Q: What does PBEsol on r²SCAN+rVV10 geometries give for a free-standing (110) slab of polar orthorhombic (Pca21) ZrO2 with 8 cation layers (c-axis polarization, substitution of 2 F for one O on both sides of the slab (3 per side, cell area 37 Å²)) (remark: not checked against measurements)?
A: The energy of the uncleaved crystal above the bulk monoclinic phase (space group P21/c) is 52.3 meV per cation.

Q: What does PBEsol (partly with r²SCAN force constants) + T-matrix and Boltzmann transport give for P on Sb's site in zinc-blende GaSb [F-43m] (neutral) (remark: the same calculation in r2SCAN missed its lab check; the host's gap nearly or wholly closes in this functional)?
A: The κ_L at room temperature with 1 × 10¹⁷ defects/cm³ is 29.9 W/m-K, the lattice thermal conductivity κ_L (300 K, 1e18 defects/cm³) is 29.8 W/m-K, the k_L (300 K, defect conc. 1e19 cm⁻³) is 28.6 W/m-K, the lattice thermal conductivity (LTC) with 1 × 10^20 defects/cm^3 at room temperature is 21.6 W/m-K and the lattice thermal conductivity at room temperature for a defect concentration of 1 × 10²¹ cm⁻³ is 9.97 W/m-K.